{"compound": "NaScTi2O6", "space_group": "Pmc21", "system": "compare: mixture", "method": "BEEF-vdW", "BEEF-vdW formation energy [eV per atom]": -3.012, "σ(ΔE_f) over the BEEF-vdW ensemble [eV per atom]": 0.288, "ensemble error estimate for the energy with respect to the mixture of competing phases [meV atom⁻¹]": 22, "share of ensemble functionals that energetically favor it over the mixture of competing phases [%]": 18}
{"compound": "CaCdHf2O6", "space_group": "Pmn21", "method": "DFT (r2SCAN)", "net magnetization [μB per atom]": 0.00}
{"compound": "MgMn₄GeAs₂", "space_group": "Aem2", "method": "DFT (r2SCAN)", "net magnetization [μB per atom]": 0.00}
{"compound": "Sr₂CaNpN₄", "space_group": "Fmm2", "method": "DFT (r2SCAN)", "maximum local magnetic moment [μB]": 1.05, "spontaneous magnetization [T]": 0.00, "energy of the lowest non-ferromagnetic order relative to the ferromagnetic state [meV per magnetic atom]": -22}
{"compound": "hexagonal yttrium oxysulfide", "method": "DFT (PBE)", "calculated density [g/cm3]": 4.84, "signed distance to the hull of all other phases (positive above) [meV atom⁻¹]": -90, "E_coh [eV per atom]": 6.74, "lab value": "density = 4.9 g/cm³ (Tb-activated phosphor)"}
{"compound": "lutetium oxybromide (LuOBr)", "space_group": "R3̄m", "method": "r2SCAN+D4", "E_form [eV per atom]": -3.19}
{"compound": "KCuAlF6", "space_group": "P4mm", "method": "DFT (r2SCAN)", "net magnetization [μB per atom]": 0.00}
{"compound": "AgBiP₂Se₆", "space_group": "R3", "method": "vdW-DF-cx", "net magnetization [μB per atom]": 0.00}
{"compound": "Sc2PtB", "space_group": "R-3m", "method": "DFT (r2SCAN)", "net magnetization [μB per atom]": 0.00}
{"compound": "CrVO₃", "space_group": "P2/c", "system": "double counting: fixed, kelvin: 600", "method": "PBEsol+DMFT at 600 K with a fixed double counting, paramagnetic", "largest screened local moment along one axis from paramagnetic DMFT [μB]": 2.9, "largest single-axis instantaneous local moment from dynamical mean-field theory [μB]": 3.06}
{"compound": "LaTe₂S", "space_group": "Cmcm", "method": "rev-vdW-DF2", "net magnetization [μB per atom]": 0.00}
{"compound": "ScCrVO7", "space_group": "R3", "method": "PBE+U", "net magnetization [μB per atom]": 0.00}
{"compound": "Mn₃VPN₅", "space_group": "P2₁", "method": "DFT (r2SCAN)", "net magnetization [μB per atom]": 0.00}
{"compound": "cubic perovskite RbYbF₃", "method": "DFT (r2SCAN)", "theoretical band gap [eV]": 0.00}
{"compound": "tungsten monoboride (WB)", "space_group": "Fm3̄m", "method": "DFT (PBE)", "E_form [eV per atom]": -0.15, "lab value": "WB (tetragonal, I41/amd): formation enthalpy = -66.1 kJ/mol (298 K)"}
{"compound": "CsSrInSe₃", "space_group": "Cmcm", "method": "DFT (PBE)", "volume per atom [Å³ per atom]": 37.5}
{"compound": "LiScPtSn", "space_group": "F4̄3m", "method": "hybrid DFT (HSE06)", "theoretical band gap [eV]": 1.11}
{"compound": "GaAlTe₃", "space_group": "Cc", "method": "hybrid DFT (HSE06)", "theoretical direct band gap [eV]": 1.78}
{"compound": "Ni₃Si₅B", "space_group": "P3m1", "method": "DFT (PBE)", "calculated density [g/cm3]": 4.85, "signed distance to the hull of all other phases (positive above) [meV atom⁻¹]": 154, "E_coh [eV per atom]": 5.01, "electronic DOS g(E_F) [per eV per atom]": 0.19}
{"compound": "Ba2Ga3SiH3", "space_group": "P3m1", "method": "hybrid DFT (HSE06)", "theoretical band gap [eV]": 0.00}
{"compound": "Hf6OsGa2", "space_group": "P-62m", "method": "DFT (r2SCAN)", "calculated density [g/cm3]": 13.10, "signed distance to the hull of all other phases (positive above) [meV atom⁻¹]": 65, "E_coh [eV per atom]": 6.19, "electronic DOS g(E_F) [per eV per atom]": 0.89}
{"compound": "MgSiAsP", "space_group": "I2₁2₁2₁", "method": "r2SCAN+rVV10", "calculated density [g/cm3]": 3.00, "signed distance to the hull of all other phases (positive above) [meV atom⁻¹]": 5, "E_coh [eV per atom]": 3.77}
{"compound": "Zr3Si7C7N3", "space_group": "P3m1", "method": "DFT (PBE)", "volume per atom [Å³ per atom]": 11.3}
{"compound": "Mn2SnO6", "space_group": "P42/mnm", "method": "r2SCAN+rVV10", "calculated density [g/cm3]": 5.95, "signed distance to the hull of all other phases (positive above) [meV atom⁻¹]": 50, "E_coh [eV per atom]": 5.04}
{"compound": "K₉V₂P₄F₅", "space_group": "I4mm", "method": "DFT (r2SCAN)", "E_form [eV per atom]": -1.74}
{"compound": "Li2CoSiO4", "space_group": "Pmn21", "method": "DFT (r2SCAN)", "theoretical band gap [eV]": 2.15}
{"compound": "boron phosphate (BPO₄)", "space_group": "Cc", "method": "hybrid DFT (HSE06)", "E_form [eV per atom]": -2.41}
{"compound": "Ta₃Mn₂SiC", "space_group": "Fd3̄m", "method": "DFT (r2SCAN)", "calculated density [g/cm3]": 12.34, "signed distance to the hull of all other phases (positive above) [meV atom⁻¹]": 32, "E_coh [eV per atom]": 6.60, "electronic DOS g(E_F) [per eV per atom]": 0.39}
{"compound": "PrPd2Si2", "space_group": "I4/mmm", "method": "DFT (PBE)", "remark": "4f moments left out", "net magnetization [μB per atom]": 0.00}
{"compound": "NbWB", "space_group": "Cmcm", "method": "DFT (PBE)", "shear modulus G [GPa]": 170.7, "tensile modulus [GPa]": 426}
{"compound": "NiFeAlO₄", "space_group": "Imma", "method": "DFT (PBE)", "theoretical band gap [eV]": 0.48}
{"compound": "Ti₂Pt₂BeSi", "space_group": "P2₁/m", "method": "r2SCAN+rVV10", "remark": "the magnetic order is undecided", "net magnetization [μB per atom]": 0.00}